First-principles data

[rev-vdW-DF2] WMoO6 [Pm]: lattice parameter a = 3.842 Å, b lattice parameter = 3.740 Å, cell parameter along the c axis = 7.292 Å, calculated density = 6.128 g/cm^3, mean nearest-neighbour (NN) spacing = 1.788 Å, conventional-cell β = 103.6 degrees
[DFT-PBEsol] CrMoN2 [P-3m1], +2.25% uniaxial deformation along [1-100]: lattice parameter a = 2.809 Å, cell parameter along the c axis = 5.329 Å, calculated density = 8.139 g/cm^3, mean nearest-neighbour (NN) spacing = 2.056 Å, minimum distance from N to its nearest neighbors = 2.024 Å, largest N–ligand distance in the first coordination shell = 2.158 Å